DFT results

With DFT-r2SCAN, we obtain for Mo5NiGe2 (I4/mcm) (element: Ni) a mean screening shift of Ni 2p3/2 of -0.43 eV.
With DFT-r2SCAN, we obtain for Tm₄Ni₂InGe₄ (No. 12) a mean screening shift of Ni 2p3/2 of -0.09 eV.
With DFT-r2SCAN, we obtain for NdNi₄In (No. 216) (element: Ni) a mean screening shift of Ni 2p3/2 of -0.27 eV.